Simulation summary

La3IrBiO (P21/m) by r2SCAN+rVV10 => V_zz(Ir) -11.7 ×10²¹ V/m², asymmetry parameter η of the Ir EFG tensor 0.74, magnitude of C_Q(Ir) 231 MHz, Ir NQR frequency ν_NQR (highest line) 125 MHz
cubic Pt6Cu2B (Fm-3m) by r2SCAN => V_zz(Pt) -5.20 ×10²¹ V/m², asymmetry parameter η of the Pt EFG tensor 0.00
Ba8PtAg2In (P2/m) by r2SCAN => V_zz(Pt) -10.0 ×10²¹ V/m², asymmetry parameter η of the Pt EFG tensor 0.37
orthorhombic SrGdAuTe2Se (Cmcm) by r2SCAN+rVV10 => V_zz(Au) -5.96 ×10²¹ V/m², asymmetry parameter η of the Au EFG tensor 0.65, magnitude of C_Q(Au) 78.9 MHz, Au NQR frequency ν_NQR (highest line) 42.1 MHz
monoclinic VPd2Pt (P21/m) by r2SCAN => V_zz(Pt) -10.1 ×10²¹ V/m², asymmetry parameter η of the Pt EFG tensor 0.75
tetragonal ScZrAu2 (P4/mmm) by r2SCAN => V_zz(Au) 5.76 ×10²¹ V/m², asymmetry parameter η of the Au EFG tensor 0.68, magnitude of C_Q(Au) 76.1 MHz, Au NQR frequency ν_NQR (highest line) 40.9 MHz
orthorhombic Ba5Pt2In (Immm) by r2SCAN => V_zz(Pt) -4.22 ×10²¹ V/m², asymmetry parameter η of the Pt EFG tensor 0.54
EuAuGe (Imm2) by r2SCAN => V_zz(Au) 38.9 ×10²¹ V/m², asymmetry parameter η of the Au EFG tensor 0.12, magnitude of C_Q(Au) 514 MHz, Au NQR frequency ν_NQR (highest line) 258 MHz